CaPtN (P42/mmc), neutral Ca vacancy, 24-atom cell
functional: r2SCAN
remark: doubtful
N(E) within ~0.4 eV of E_F: 0.307 states/eV per atom

Pt4Ni2GeSi2 (Pm, No. 6), In_Si defect (site 2 of 2), 1 in 8
functional: LDA
N(E) within ~0.4 eV of E_F: 0.330 states/eV per atom

Pt2B (P6_3/mmc, No. 194), Sb_Pt defect, 1 in 16
functional: BLYP
N(E) within ~0.4 eV of E_F: 0.382 states/eV per atom

Sr2Ga3 (Fdd2, No. 43), Ge_Ga defect (10-fold site), 1 in 18
functional: HSE06
N(E) within ~0.4 eV of E_F: 0.387 states/eV per atom

Ba2Zn7In (C222, No. 21), La_Ba defect, 1 in 6
functional: PBEsol
remark: doubtful: it relaxed to a cell whose proportions differ from the given one's by over 8%
N(E) within ~0.4 eV of E_F: 0.600 states/eV per atom

W2Cr2CN3 (P-6m2, No. 187)
functional: LAK
N(E) within ~0.4 eV of E_F: 0.550 states/eV per atom

Pt5Se6Te4 (P-1, No. 2), P_Se defect (site 2 of 3), 1 in 12
functional: rev-vdW-DF2
N(E) within ~0.4 eV of E_F: 0.348 states/eV per atom

TiIrP (Pnma)
functional: BLYP
N(E) within ~0.4 eV of E_F: 0.405 states/eV per atom

TiPt4Se8Te2 (P3m1, No. 156), Ti_Pt (q = 0) defect (site 4 of 4), 45-atom cell
functional: PBEsol
N(E) within ~0.4 eV of E_F: 0.466 states/eV per atom
total magnetization of the cell: 0.000 Bohr magnetons
maximum spin magnetic moment on a single atom: 0.000 Bohr magnetons

Sc2Ta3C4 (C2/m, No. 12)
functional: mBEEF
N(E) within ~0.4 eV of E_F: 0.292 states/eV per atom

inverse Heusler Fe2CoGe
functional: r²SCAN+rVV10
N(E) within ~0.4 eV of E_F: 0.608 states/eV per atom
spin polarization near the Fermi level: -30.80 %
maximum spin magnetic moment on a single atom: 2.845 Bohr magnetons

BaPtBiO6 (P312, No. 149), v_O (q = 0) defect, 27-atom cell
functional: HSE06
N(E) within ~0.4 eV of E_F: 0.443 states/eV per atom